According to r²SCAN+rVV10, the band of the symmetric Mo-Cl stretch of Cl bonded to Mo (one mode per cell) at the reacting site after the step O-H* + MoCl5 → O-MoCl4* + HCl on α-cristobalite SiO2(101) with 4.9 single silanols per nm² (1.6 nm² cell) (remark: such values missed their lab check in r2SCAN+rVV10; the product may have lower forms; less sure, as it couples to atoms that were held) has a harmonic wavenumber of 402 cm-1 and a harmonic wavenumber with D in place of H of 403 cm-1.